Calculated properties

| Formula | Space group | Case | Method | Remark | Result |
|---|---|---|---|---|---|
| one titanium atom on free-standing graphene with a six-atom hole (one ring) whose 6 rim atoms each carry one fluorine atom | - | at its adsorption site | r2SCAN+rVV10 | this method missed its lab check | distance from the sheet's mid-plane 1.83 Å |
| substitutional S on the Si site 3.1 Å below the Ni-terminated δ-Ni2Si(100) surface | - | crystal axes b, a, c in order of increasing length | rev-vdW-DF2 | this method missed its lab check on pure metals | segregation energy relative to the equivalent site 3.5 Å below the surface (negative if this site is favored) -0.09 eV |
| N/Ti-terminated TiN(100) with adsorbed COOH | - | - | RPBE//rev-vdW-DF2 | the same calculation in rev-vdW-DF2 missed its lab check | E_f [H2O(g)/CH4(g)/H2(g) reference] 2.07 eV |
| amorphous InGaZnO4 of low density (5.53 g/cm³) | - | O atom (bonded to 1 In, 1 Ga and 2 Zn; 2.69 Å from the defect) at an O vacancy holding two H (charge +2; as one H on metal and a hydroxyl; the missing O was bonded to 1 In and 2 Ga; nearest metals Ga at 1.7 Å, In at 2.2 Å, Ga at 2.5 Å, Zn at 3.0 Å and Ga at 3.5 Å) | LAK on r2SCAN geometries | such values missed their lab check; a learned potential made the glass | ¹⁷O quadrupolar coupling constant C_Q 1.23 MHz |
| w-MgTe with a 180° domain wall on (21-30) | - | IDB* model, kink interval 2½ cells, step mechanism: kink motion, biaxial strain (in the plane perpendicular to the polarization axis): -3% | LDA on r2SCAN+rVV10 geometries | not checked against measurements | wall energy 105.7 mJ/m²; domain-wall migration barrier per unit area 69.9 mJ/m² |
| a-Si3N4 with 4.3 NH2/nm² and 4.3 NH/nm² | - | reaction Mo(CO)6 → MoC6O6(NH2)* (in which the surface's Si-N bond parts, with what it took from the surface in brackets) at a full inhibitor layer of pivalic acid (bound by tBuCOOH + NH2* → C5H9O2* + NH3; 3.4 per nm²), less one molecule per cell,, in-plane cell area 1.16 nm², pressure of the gas 10 Pa | transition-state theory on r2SCAN+rVV10 | not checked against measurements; its edge-sharing tetrahedra may be unusually reactive; one patch of a glass that a learned potential made; the product can fall back, so it assumes a further step that takes 1 s; the slab has a lower form; with estimated vibrations | lg(r_net / s⁻¹) per site, competing pathways excluded, T = 150 °C -22.5; lg(r_net / s⁻¹) per site, competing pathways excluded, T = 250 °C -18.8; lg(r_net / s⁻¹) per site, competing pathways excluded, T = 350 °C -17.8 |
| a free-standing (011) film of 8 cation layers cut from monoclinic (P21/c) Hf0.5Zr0.5O2 | - | Hf and Zr in alternate planes, at -1.5% biaxial strain, bare | r2SCAN+rVV10 | not checked against measurements | avg. bond length (cation layer no. 7 from the higher-vacuum-level surface) 2.112 Å; avg. bond length (cation layer no. 8 from the higher-vacuum-level surface) 2.066 Å |
| SiO2 on (111) silicon | - | O atom (bonded to 2 Si at 1.62 Å with an angle of 130°; 2.8 Å from the defect's centre; 2.4 Å into the amorphous SiO2 from the interface) at an O vacancy (charge 0; 3.8 Å into the amorphous SiO2 from the interface) in a stack | PBEsol ΔSCF on HSE06 geometries | atoms' shifts narrowly missed their lab check; one small model of the interface | defect-induced shift in the O 1s binding energy of the same atom 0.08 eV; initial-state part of the defect-induced O 1s BE shift (same atom, with vs. without the defect) 0.13 eV; final-state contribution to the O 1s core-level shift relative to the same atom without the defect -0.05 eV |
| bare Co(0001) | - | inhibitor layer of butanethiol (bound by BuSH → C4H9S* + ½ H2), 1.47 nm² cell | rev-vdW-DF2//r2SCAN+rVV10 | r2SCAN+rVV10 missed its lab check on layers' densities and losses | reaction energy per newly adsorbed molecule as the surface density rises from 4.1 to 4.8 molecules/nm² -1.96 eV; reaction energy per newly adsorbed molecule as the surface density rises from 4.8 to 5.4 molecules/nm² -1.56 eV; reaction energy per newly adsorbed molecule as the surface density rises from 5.4 to 6.1 molecules/nm² -1.62 eV; reaction energy per newly adsorbed molecule as the surface density rises from 6.1 to 6.8 molecules/nm² 1.36 eV |
| Si(100)-(2×1), with one H on each dimer atom | - | (2,4-dimethylpentadienyl)(ethylcyclopentadienyl)ruthenium adsorbed, 1.18 nm² cell | optB88-vdW//r2SCAN+rVV10 | not checked against measurements; crowded by its periodic images | molecular ΔE_ads (negative for binding) -0.86 eV |
| dissociative electron attachment to gas-phase GeH2FCl yielding H⁻ and GeHFCl | - | - | ωB97M-V//ωB97X-D3(BJ) | not checked against measurements | thermochemical threshold at 0 K 2.67 eV |
| splitting of surface-bound Mo(NH)I into surface-bound Mo(NH) and one iodine adatom on the (001) face of beta-Mo2N terminated by molybdenum and nitrogen | - | - | harmonic transition-state theory on r2SCAN+rVV10//rev-vdW-DF2 | the same calculation in rev-vdW-DF2 missed its lab check on barriers; the program warned about an electronic state | log10(kf/s⁻¹) at 200 °C 7.7; log10(kf/s⁻¹) at 300 °C 8.6; log10(kf/s⁻¹) at 400 °C 9.2; lg(k_rev/s⁻¹) at 300 °C, site-normalised, unit coverages 11.3 |
| the reaction Ru(cod)(CO)3* → Ru(cyclo[CCH2CH2CHCHCH2CH2CH])(CO)3* + H* on Ru(0001) | - | cod: 1,5-cyclooctadiene | optB88-vdW//rev-vdW-DF2 | the same calculation in rev-vdW-DF2 missed its lab check | transition-state energy relative to the gas-phase reactant -3.43 eV |
| tetragonal (P42/nmc) Hf0.5Zr0.5O2 with Ce on 6.25% of the cation sites | - | clamped to the polar phase's (111) plane at -2% biaxial strain, in its own lowest orientation, one quasi-random Hf15Zr15Ce2O64 cell | r2SCAN meta-GGA | not checked against measurements; the tetragonal cell is distorted, and is tetragonal only on average | one third of the trace of the optical dielectric tensor 4.89 |
| HfO2 with the monoclinic P21/c structure, Y acceptors on 6.25% of the cation sublattice, O-site vacancies (1.56%) providing charge compensation | - | -3% biaxial strain relative to the polar phase's (001) plane, lowest-energy orientation for this phase, one Hf30Y2O63 SQS cell | r2SCAN+rVV10 | - | Bader charge of Y (average) 2.21 e; Bader charge of Hf (average) 2.71 e; Bader charge of O (average) -1.36 e |
| C | Fd-3m | interstitial N, charge 0, spin 1/2, about C2v symmetry, nucleus: N with 3 C at 1.27 to 1.38 Å, part of the defect, 1.27 Å from the atom with the most spin | HSE06 hybrid DFT | - | nitrogen-14 hyperfine interaction tensor eigenvalue closest to zero -8.55 MHz; ¹⁴N principal hyperfine coupling constant (middle by magnitude) -10.3 MHz; ¹⁴N hyperfine A-tensor eigenvalue with the largest absolute value -11.4 MHz; core-polarization contribution to the ¹⁴N isotropic hyperfine coupling constant 0.62 MHz |
| interstitial F at the Σ3 (112)[1-10] symmetric tilt grain boundary in L12 Al3Sc | - | 1 solute atom per 1.64 nm² | DFT (PBEsol) | not checked against measurements | segregation energy of the most favorable segregation site, with respect to an interstitial site in bulk Al3Sc (negative for binding) -1.03 eV |
| AlAs (aluminum arsenide) | - | point defect W_Al | r2SCAN meta-GGA | the spin is unsure | number of unpaired electrons in the +1 charge state 2; m_loc(W), q = +1, PAW-sphere projection 1.64 μ_B |
| N2H4(ads) on Mo(321) | - | - | RPBE//rev-vdW-DF2 | the same calculation in rev-vdW-DF2 missed its lab check | adsorption energy E_ads (negative = bound) -1.14 eV; E_form using NH3 gas and H2 gas as references 0.88 eV |
| amorphous mixed oxide of indium, gallium and zinc in the atomic proportions 1:3:6 | - | Ga atom (neighbours O at 1.83, 1.83, 1.86 and 1.89 Å; nearest metal Zn at 2.74 Å; 4.77 Å from the defect) at an O vacancy (charge +1; the missing O was bonded to 2 Ga and 1 Zn; nearest metals Ga at 1.7 Å, Zn at 2.6 Å, Zn at 3.1 Å, Ga at 3.2 Å and Zn at 3.5 Å) | r2SCAN meta-GGA | a learned potential made the glass; this form is never the stable one in HSE06 | local s spin magnetization inside the PAW sphere 0.005 electrons; on-site p spin magnetisation within the PAW radius 0.003 electrons; local d spin magnetization in the PAW sphere 0.001 electrons |
| gaseous Ga(CH2SiMe3)Cl2 | - | name: dichloro(trimethylsilylmethyl)gallium | ωB97X-D3(BJ) | - | centre-to-ligand Ga–C distance 1.926 Å; centre-to-ligand Ga–Cl distance 2.136 Å; narrowest C–Ga–Cl angle 123 °; widest angle at gallium between Ga–C and Ga–Cl bonds 124 °; ∠Cl–Ga–Cl 113 ° |
| amorphous mixed oxide of indium, gallium and zinc in the atomic proportions 1:3:2 | - | O atom (bonded to 2 In, 1 Ga and 1 Zn; 3.76 Å from the defect) at interstitial H (charge -1; as a hydroxyl; nearest metals Ga at 2.4 Å, In at 2.7 Å, In at 2.8 Å, Ga at 3.1 Å and Zn at 3.4 Å) | r2SCAN meta-GGA | not checked against measurements; a learned potential made the glass; metals trap two of the electrons, and in HSE06 such forms are almost never as stable as charge +1; without the cell's charged background, about 0.2 eV higher per unit of positive charge; with the core hole its sign may differ | O 1s binding energy shift without final-state effects, relative to the O average in the defect-free film -0.37 eV; initial-state contribution to the O 1s binding energy shift, referenced to the same atom with no defect present -0.47 eV |
| cubic Y2O3 | Ia-3 | interstitial Ag | DD-RSH-CAM | a lower state may be missing; the carriers may be the host's own; a charge may not be stable; a further charge may be stable; this method missed its lab check | most positive thermodynamically stable charge state 3 e |
| vacant O site near the boundary between non-crystalline SiO2 and non-crystalline InGaZnO4 (model 2) | - | 1.8 Å into the amorphous SiO2 from interface 1, total charge 0, reaction: Si-Si + HF → Si-F + H-Si | HSE06 hybrid DFT | one path at one site in one model; may include a change elsewhere in the stack; the reactants have a lower arrangement; not checked against measurements | ΔEIS vs. neutral site + HF(g) -0.12 eV |
| single Cr adatom on free-standing graphene containing a reconstructed V2(555-777) divacancy | - | - | RPBE on r2SCAN+rVV10 geometries | not checked against measurements; assumes that the spin changes freely | trans-sheet penetration energy barrier measured from the as-landed position 3.16 eV |
| additional lithium atom in an amorphous SiOCN matrix containing 11% hydrogen | - | charge state q = +1, arithmetic mean over cells | RPA on r2SCAN's orbitals | not checked against measurements; the glass is a bond-switching model; from 1 of 3 cells | Em − Em(r2SCAN) for migration 10 Å from the lowest site 0.04 eV |
| the aqueous cleavage of the Si-O bond of SiF3-OSi(OH)3 (a cluster model of SiO2) by HF with acetic acid | - | 3 further explicit waters, etchant at 1 mol/L, its parts already together, associative path | ωB97M-V/C-PCM//B3LYP-D4 | this method missed its lab check | Δ‡G at 25 °C (greatest increase from the reactants or any preceding local minimum) 33.6 kJ/mol; log₁₀(k_TST/s⁻¹) per bond (25 °C, [preassociated etchant] = 1 M) 6.9 |
| θ-tantalum nitride | #187 | point defect Mn_Ta | RPBE | not checked against measurements | V_rel -2.4 Å3; m_loc (solute) 2.9 μ_B; total magnetization change on defect formation 2.2 μ_B; formation energy sensitivity to equibiaxial tensile strain in the (001) plane, ∂E_form/∂ε 30 meV/%; slope of defect formation energy vs. axial tensile strain, uniaxial stress in the [100] direction 11 meV/% |
| SrTiO3 perovskite | - | (111) film clamped to the lattice of SrNbO3, space group Cc, pseudocubic axes a ≤ b ≤ c | DFT-LDA | not checked against measurements | lattice constant a 3.913 Å; lattice constant b 3.914 Å; c-axis length 3.914 Å; V/Z 59.84 Å3; mean bridging-anion bond angle between neighbouring octahedra 169.6 °; max(abs(α − 90°), abs(β − 90°), abs(γ − 90°)) 1.9 ° |
| amorphous InGaO_x (In/Ga = 1/2) | - | O atom (of a hydroxyl; neighbours In at 2.14 Å (which has 6 O), In at 2.24 Å (6 O), In at 2.31 Å (5 O); H at 0.971 Å; 0.97 Å from the defect) at interstitial H (charge -1; as a hydroxyl; nearest metals In at 2.4 Å, In at 2.7 Å, In at 2.7 Å, In at 2.8 Å and In at 3.0 Å) | LAK on r2SCAN geometries | such values missed their lab check; a learned potential made the glass; it may ionize in a larger cell; metals trap two of the electrons, and in HSE06 such forms are almost never as stable as charge +1; includes a lasting rearrangement of the glass | ¹⁷O quadrupolar coupling constant C_Q -6.08 MHz; ηQ 0.73 |
| the reaction RhH* + H* → Rh* + H2* on Al/Rh-terminated RhAl(110) | - | - | r2SCAN+rVV10//rev-vdW-DF2 | this method puts whole depositions too far uphill | ΔE of reaction with adsorbates at infinite separation 0.46 eV |
| Cu (copper) | #225 | free-standing 2.28 nm thick (110) film, 18 monolayers, 300 K, transport along [1-10] | RPBE on rescaled r2SCAN geometries | not checked against measurements | ballistic electrical conductance per unit transverse length 33.5 G₀/nm; area-specific ballistic conductance G_bal/A 1.11 ×10¹⁵ S/m²; Sharvin conductance per unit area relative to the bulk value 0.994; σ/σ_bulk in the constant relaxation time approximation with τ = τ_bulk 0.948 |